| Formula | Space group | Method | G_H [GPa] | E_Hill [GPa] | VRH Poisson's ratio | Aggregate compressional wave velocity V_P [km s⁻¹] | Polycrystalline shear wave velocity [km s⁻¹] | θ_D^el [K] |
|---|---|---|---|---|---|---|---|---|
| SrAu2SiS3Se | P1 | PET-MAD-S 1.6 (machine-learned potential) | 10.10 | 27.00 | 0.337 | 2.666 | 1.322 | 151.9 |